Calculated properties

* Al3InPAs3 in Pmm2: r²SCAN cell volume per atom 23.5 Å³ per atom